Computed values

Q: What does DFT-r2SCAN give for a film with its surfaces parallel to the (100) planes of ZrAuCu (about 8 Å thick, with Ag for the outermost Au)?
A: The electronic density of states near the Fermi level (within about 0.2 eV) is 0.620 states/eV per atom.

Task: estimate the DFT-PBEsol result for hexagonal PdNiGe (P-62m, No. 189).
Answer: electronic density of states near the Fermi level (within about 0.2 eV) 0.284 states/eV per atom, isotropic shear modulus μ (Hill approximation) 51.48 GPa, Hill Young's modulus EH 141.6 GPa, stiffness matrix element C11 251.1 GPa, stiffness matrix element C12 138.2 GPa and stiffness matrix element C13 179.1 GPa

Task: estimate the DFT-HSE06 result for a film with its surfaces parallel to the (100) planes of TaSiP (about 8 Å thick (on the ordered crystal's own axes)).
Answer: electronic density of states near the Fermi level (within about 0.2 eV) 0.293 states/eV per atom

Task: estimate the HSEsol result for the (100) surface of Ru2Rh3Pt4 (C2/m) (5.5 Å film).
Answer: electronic density of states near the Fermi level (within about 0.2 eV) 0.928 states/eV per atom

Q: What does DFT-r2SCAN give for an orthorhombic URuB4(010) slab (Cmmm, No. 65) (14.0 Å film)?
A: The electronic density of states near the Fermi level (within about 0.2 eV) is 0.921 states/eV per atom.

Task: estimate the r2SCAN+SOC result for a rhombohedral Mo2AlC(11-20) slab (R3m, No. 160) (6.0 Å film).
Answer: electronic density of states near the Fermi level (within about 0.2 eV) 0.813 states/eV per atom

Q: What does r2SCAN+rVV10 give for tetragonal Ti3Cu (P4/mmm, No. 123)?
A: The electronic density of states near the Fermi level (within about 0.2 eV) is 0.841 states/eV per atom and the avg. Fermi velocity vF is 2.177 10⁵ m/s.

Task: estimate the r2SCAN+SOC result for trigonal Y2ZrN3 (P-3m1, No. 164).
Answer: electronic density of states near the Fermi level (within about 0.2 eV) 0.184 states/eV per atom

Task: estimate the optB88-vdW result for a monoclinic Sr4RhAg(110) slab (C2/c, No. 15) (14.3 Å film).
Answer: electronic density of states near the Fermi level (within about 0.2 eV) 0.590 states/eV per atom

Task: estimate the DFT-PBEsol result for the (110) surface of Sc5Pt4Ga (P4/mmm) (4.6 Å film).
Answer: electronic density of states near the Fermi level (within about 0.2 eV) 0.904 states/eV per atom

Task: estimate the DFT-HSE06 result for an orthorhombic TaNiP(100) slab (Pnma, No. 62) (6.0 Å film).
Answer: electronic density of states near the Fermi level (within about 0.2 eV) 0.387 states/eV per atom

Q: What does DFT-r2SCAN give for a hexagonal Be2Hf(11-20) slab (P6/mmm, No. 191) (3.8 Å film)?
A: The electronic density of states near the Fermi level (within about 0.2 eV) is 1.005 states/eV per atom.